DFT (r2SCAN) run on SnSi3 in Fmm2, +1% (001) biaxial strain finished: longest Si bond length in the first coordination shell = 2.633 Å, out-of-plane strain normal to (001) = -0.746 %